DFT results

ferroelectric orthorhombic HfO₂, (Vac_O + Mg_Hf) complex, charge -1, spin 1/2, on the O site with 3 Hf at a mean 2.10 Å, about C1 symmetry, nucleus: Hf with 7 O at 2.04 to 2.27 Å, 3.52 Å from the atom with the most spin by HSE06 (remark: hardly checked against measurements for such a metal; the electron may be partly the host's own; the orbital term is left out, and may be large; the isotropic part lacks core polarization) → ¹⁷⁷Hf isotropic hyperfine parameter a_iso 22.1 MHz, dipolar ¹⁷⁷Hf hyperfine coupling constant T (A∥ = a_iso + 2T) 0.58 MHz
3C-SiC (F4̄3m), Ga_C, defect conc. 1E20/cm3, q = +1, 2 unpaired e⁻, excl. free-carrier scattering by r2SCAN + T-matrix and Boltzmann transport (remark: this method missed its lab check on dopants that give free carriers; the defect's scattering is probably a little low; leaves out scattering by the defect's spin or reorientation; rough, as its electronic state depends on the k-points) → average inverse phonon lifetime due to defects at 2 THz 1.8 ns⁻¹, average inverse phonon lifetime due to defects at 3 THz 22 ns⁻¹, average inverse phonon lifetime due to defects at 4 THz 530 ns⁻¹, average inverse phonon lifetime due to defects at 6 THz 320 ns⁻¹, average inverse phonon lifetime due to defects at 8 THz 190 ns⁻¹, average inverse phonon lifetime due to defects at 12 THz 150 ns⁻¹
diamond-cubic Ge, Nb_Ge by r2SCAN (remark: the spin is unsure) → local magnetic moment on the Nb atom in charge state 0, within its PAW sphere 0.70 μB, local magnetic moment on the Nb atom in charge state -1, within its PAW sphere 1.24 μB
acetic acid adsorbed on zinc-blende ZnS(110), with one H2S for each top Zn, a third of them split into SH and H, adsorbed without dissociation, 0.82/nm² by r2SCAN+rVV10 (remark: not checked against measurements) → electronic adsorption energy ΔE_ads, exothermic negative -0.71 eV
m-ZrO₂(010) with TiN(001) top and bottom electrodes and 5.5 additional O atoms per nm², O atom (bonded to 2 Zr at 1.99 to 2.18 Å and 1 La at 2.19 Å; bonded to the added La; 2.6 Å into the monoclinic ZrO2(010) from the electrode's outer plane) at La on Ti's site (0.6 Å outside the electrode's outer plane) in a stack by LAK ΔSCF on r2SCAN geometries (remark: atoms' shifts narrowly missed their lab check; one small model of the interface; the oxide's binding energies are probably too high) → O 1s BE (vs. EF, calibrated to one measured line) 529.80 eV
α-cristobalite SiO₂(101) with 4.9 Q³ silanols/nm², V atom (in ClOV; bonded to O and Cl, and to 2 O of the surface) of the adsorbed product of the step O-VOCl2* + H → O-VOCl* + HCl (earlier: VOCl3 binds at O-H and loses Cl as HCl), adsorption density 0.61 nm⁻² by r2SCAN on r2SCAN+rVV10 geometries (remark: the product may have lower forms) → net Bader charge of the vanadium atom in the ground state 1.98 e, V local magnetic moment (spin part, ground state) 0.98 μB
short-circuited metal-insulator-metal stack (metal: Pt(111), insulator: wurtzite Al₀.₆₇Sc₀.₃₃N(0001)), 8-cation-plane film, zigzag-chain ordered alloy, fcc Pt electrodes strained in-plane to match the film, sharp interfaces, single domain, Ti monolayer in place of the interfacial Pt plane of the top electrode, P directed toward the top interface by TASK on r2SCAN+rVV10 geometries (remark: not checked against measurements; an electrode reconstructed) → out-of-plane electric field in the film (negative when opposite to the polarization) -5.6 MV/cm
interstitial O near the interface of Al2SiO5 on GaN(0001), 0.4 Å into the amorphous Al2SiO5 from interface 2, the N face, (000-1), of GaN against Al2SiO5, bonded to 1 H + 1 N at charge 0, bonded to 2 Al at charge -2 by HISS (remark: one site in one model; includes a wider rearrangement of the stack; the defect moves or rebonds away from this site; the same calculation in HSE06 missed its lab check) → effective correlation energy U for defect charge q = -1 0.04 eV